Q: What does r²SCAN ΔSCF give for an In atom (neighbours O at 2.10, 2.11, 2.16, 2.17 and 2.22 Å; nearest metal In at 3.15 Å; 2.14 Å from the defect) at an O vacancy (charge +2; the missing O was bonded to 4 In; nearest metals In at 2.1 Å, In at 2.5 Å, In at 2.6 Å, In at 2.7 Å and Zn at 3.6 Å) in amorphous In-Ga-Zn oxide (In:Ga:Zn = 2:1:1) (remark: not checked against measurements; a learned potential made the glass; without the cell's charged background, about 0.2 eV higher per unit of positive charge)?
A: The XPS chemical shift ΔE$_b$ of the In 3d level relative to its mean in the defect-free film is 0.50 eV.

Q: What does HSE06 ΔSCF on r²SCAN geometries give for an In atom (with a share of the trapped electrons; neighbours O at 2.15, 2.16, 2.21, 2.34 and 2.50 Å; nearest metal In at 3.04 Å; 3.4 Å from the defect) at an O vacancy holding one H (charge -1; as H on metal; the missing O was bonded to 1 In, 1 Ga and 1 Zn; nearest metals Ga at 1.8 Å, Zn at 2.1 Å, In at 2.3 Å, Zn at 2.9 Å and Zn at 3.2 Å) in reduced-density amorphous InGaZnO$_4$ (ρ = 5.24 g cm⁻³) (remark: not checked against measurements; a learned potential made the glass; it may ionize in a larger cell; metals trap two of the electrons, and in HSE06 such forms are almost never as stable as charge +1; without the cell's charged background, about 0.2 eV higher per unit of positive charge)?
A: The XPS chemical shift ΔE$_b$ of the In 3d level relative to its mean in the defect-free film is -0.59 eV.

Task: estimate the HSE06 ΔSCF on r²SCAN geometries result for an In atom (with a share of the trapped electrons; neighbours O at 2.20, 2.22, 2.23 and 2.25 Å; nearest metal In at 2.91 Å; 1.82 Å from the defect) at an O vacancy holding one H (charge -1; as H on metal; the missing O was bonded to 2 In, 1 Ga and 1 Zn; nearest metals In at 1.8 Å, In at 1.9 Å, In at 2.7 Å, In at 3.3 Å and Ga at 3.6 Å) in amorphous indium gallium zinc oxide with an atomic ratio of In:Ga:Zn = 5:1:3 (remark: not checked against measurements; a learned potential made the glass; it may ionize in a larger cell; metals trap two of the electrons, and in HSE06 such forms are almost never as stable as charge +1; without the cell's charged background, about 0.2 eV higher per unit of positive charge).
Answer: XPS chemical shift ΔE$_b$ of the In 3d level relative to its mean in the defect-free film -0.36 eV

Task: estimate the LAK ΔSCF on r²SCAN geometries result for an In atom (neighbours O at 2.08, 2.16, 2.21, 2.21, 2.23 and 2.27 Å; nearest metal In at 3.23 Å) in amorphous form of In$_2$O$_3$ (melt-quench model no. 2, without defects) (remark: not checked against measurements; a learned potential made the glass).
Answer: XPS chemical shift ΔE$_b$ of the In 3d level relative to its mean in the defect-free film -0.07 eV

Task: estimate the LAK ΔSCF on r²SCAN geometries result for an In atom (with a share of the trapped electrons; neighbours O at 2.10, 2.23, 2.36 and 2.37 Å; nearest metal Zn at 2.81 Å; 5.36 Å from the defect) at interstitial H (charge -1; as a hydroxyl; nearest metals Ga at 2.5 Å, Ga at 2.6 Å, Zn at 2.7 Å, Zn at 2.7 Å and Zn at 3.0 Å) in amorphous indium gallium zinc oxide with an atomic ratio of In:Ga:Zn = 2:1:2 (remark: not checked against measurements; a learned potential made the glass; it may ionize in a larger cell; metals trap two of the electrons, and in HSE06 such forms are almost never as stable as charge +1; includes a lasting rearrangement of the glass; without the cell's charged background, about 0.2 eV higher per unit of positive charge).
Answer: XPS chemical shift ΔE$_b$ of the In 3d level relative to its mean in the defect-free film -0.57 eV

Task: estimate the HSE06 ΔSCF on r²SCAN geometries result for an In atom (with a share of the trapped electrons; neighbours O at 2.08, 2.14, 2.19 and 2.21 Å; nearest metal In at 2.93 Å; 2.53 Å from the defect) at interstitial H (charge -1; as a hydroxyl; nearest metals Ga at 2.3 Å, In at 2.5 Å, In at 2.7 Å, In at 2.7 Å and In at 2.9 Å) in amorphous In-Ga oxide (In:Ga = 1:1) (remark: not checked against measurements; a learned potential made the glass; metals trap two of the electrons, and in HSE06 such forms are almost never as stable as charge +1; without the cell's charged background, about 0.2 eV higher per unit of positive charge).
Answer: XPS chemical shift ΔE$_b$ of the In 3d level relative to its mean in the defect-free film -0.50 eV

Task: estimate the LAK ΔSCF on r²SCAN geometries result for an In atom (with a share of the trapped electrons; neighbours O at 2.12, 2.14, 2.30 and 2.37 Å; nearest metal In at 2.87 Å; 1.69 Å from the defect) at an O vacancy holding one H (charge -1; as H on metal; the missing O was bonded to 2 In and 2 Zn; nearest metals In at 1.3 Å, In at 1.7 Å, In at 2.8 Å, Zn at 3.8 Å and Ga at 3.8 Å) in amorphous indium gallium zinc oxide with an atomic ratio of In:Ga:Zn = 3:1:2 (remark: not checked against measurements; a learned potential made the glass; metals trap two of the electrons, and in HSE06 such forms are almost never as stable as charge +1; without the cell's charged background, about 0.2 eV higher per unit of positive charge).
Answer: XPS chemical shift ΔE$_b$ of the In 3d level relative to its mean in the defect-free film -0.36 eV